Calculated properties

Sc2 Se3 (space group P21/m); DFT (r2SCAN); average distance from the Se site to its first coordination shell: 2.726 Å
Cd1 O8 Sn2 Zn3 (space group R-3m); HISS; calculated bandgap energy: 2.97 eV
AlB6N4P3 (space group R3m), +3% biaxial strain in the (0001) plane, other dimensions held; hybrid DFT (HSE06); calculated bandgap energy: 0.88 eV
half-Heusler ScPtSb; DFT (r2SCAN); bulk modulus B0: 124 GPa
Fe1 In1 Rh2 (space group Fm-3m); RPA@PBEsol (remark: doubtful: it includes the strain energy of another functional's geometry); formation energy: -0.34 eV per atom
B1 Co3 Sc1 (space group Pm-3m); hybrid DFT (HSE06); calculated bandgap energy: 0.00 eV
Ta7W (space group Cmmm); DFT (LDA); cell volume per atom: 17.0 Å³ per atom
C3 Ga2 Hf5 (space group R-3m), at 12 GPa; hybrid DFT (HSE06); electronic density of states near the Fermi level (within about 0.2 eV): 0.206 states/eV per atom
Ag1 Ge1 O4 Sc1 (space group I-4); MS1; cell volume per atom: 16.7 Å³ per atom
Al1 Pt1 Zn2 (space group P63/mmc); PET-OMat-S (machine-learned potential); bulk modulus B0: 118 GPa
B1 Ga3 N3 P1 (space group P3m1); HISS; cell volume per atom: 11.4 Å³ per atom
Zr3In (space group P63/mmc), on the lattice of Ti3In; DFT (r2SCAN); basal-plane ρe-ph at 300 K: 63.31 uOhm cm; c-axis electron-phonon resistivity at 300 K: 28.92 uOhm cm; λep: 0.373; electron mean free path (EMFP) at 300 K: 6.418 nm